AsO₂ (Pnma, No. 62) was studied in r2SCAN meta-GGA, where its net spin moment equals 0.00 μB/atom. Within r2SCAN+rVV10, CaCd₂P₂ (P-3m1, No. 164) is found to have a formation enthalpy of -0.72 eV per atom. PtGeTe (Pca2₁, No. 29) was studied in r2SCAN+rVV10, where its maximum eigenvalue of the hole effective-mass tensor equals 0.45 m_0, its energy separation to the next band at the valence band maximum equals 0.73 eV, its closest approach in energy of the next band to the lowest conduction band in the vicinity of the CBM equals 0.18 eV, its closest approach in energy of the top valence band to the next lower band around the VBM equals 0.43 eV and its max(me*, mh*) over all directions equals 0.80 m_0. SrZn₂N₂ (P-3m1, No. 164) was studied in r2SCAN meta-GGA, where its density ρ equals 6.10 g/cm^3, its energy above the convex hull of competing phases equals -6 meV/atom and its cohesive energy Ec equals 3.29 eV per atom.